Simulation summary

Crystal	Functional	Remark	Migration barrier of the pair of substitutional Zr and a vacancy on Cu sites (along [1-20]) [eV]	Migration barrier of the Zr interstitial or interstitialcy (along [001]) [eV]
zirconium diffusion along the Σ5 (210)[001] symmetric tilt grain boundary in fcc copper	r2SCAN	this method missed its lab check; may depend on the cell's width	2.04	1.44